DFT results

With DFT-HSE06, we obtain for a complex of C-site N and Si-site Ti (N_C–Ti_Si) in 4H-SiC (4H polytype, charge 0, spin 1/2, on the hexagonal site of C and the quasi-cubic site of Si, about Cs symmetry, nucleus: C with 3 Si at 1.83 to 1.85 Å and 1 Ti at 2.02 Å, 2.02 Å from the atom with the most spin, mean of 2 alike) a principal ¹³C hyperfine coupling constant of smallest magnitude of -8.93 MHz, a ¹³C hyperfine principal value A_2 (intermediate in magnitude) of -10.2 MHz, a ¹³C hyperfine principal value A_zz (largest in magnitude) of -11.2 MHz and a core-polarization contribution to the ¹³C isotropic hyperfine coupling constant of 2.22 MHz.
With DFT-HSE06, we obtain for Al on C's site next to Mg on C's site in C in Fd-3m (charge 0, spin 1/2, about Cs symmetry, nucleus: C with 3 C at 1.50 to 1.53 Å and 1 Al at 1.93 Å, with the most spin, mean of 2 alike) a principal ¹³C hyperfine coupling constant of smallest magnitude of 39.9 MHz, a ¹³C hyperfine principal value A_2 (intermediate in magnitude) of 40.5 MHz, a ¹³C hyperfine principal value A_zz (largest in magnitude) of 127 MHz and a core-polarization contribution to the ¹³C isotropic hyperfine coupling constant of -32.6 MHz.
Calculations on a complex of O-site C and O-site S (C_O–S_O) in alpha-quartz SiO₂ in P3₂21 (charge +1, spin 1/2, about C1 symmetry, nucleus: C with 1 S at 1.76 Å and 2 Si at 1.86 Å, part of the defect and with the most spin) with DFT-HSE06 yield a principal ¹³C hyperfine coupling constant of smallest magnitude of 13.9 MHz, a ¹³C hyperfine principal value A_2 (intermediate in magnitude) of 14.3 MHz, a ¹³C hyperfine principal value A_zz (largest in magnitude) of 218 MHz and a core-polarization contribution to the ¹³C isotropic hyperfine coupling constant of -79.2 MHz.
With DFT-HSE06, we obtain for a complex of O-site C and Zr-site La (C_O–La_Zr) in monoclinic ZrO₂ (charge 0, spin 1/2, on the O site with 4 Zr at a mean 2.21 Å, about C1 symmetry, nucleus: C with 1 O at 1.39 Å, 3 Zr at 2.15 to 2.54 Å and 1 La at 2.57 Å, part of the defect and with the most spin) a principal ¹³C hyperfine coupling constant of smallest magnitude of -14.9 MHz, a ¹³C hyperfine principal value A_2 (intermediate in magnitude) of -19.7 MHz, a ¹³C hyperfine principal value A_zz (largest in magnitude) of 144 MHz and a core-polarization contribution to the ¹³C isotropic hyperfine coupling constant of -61.1 MHz.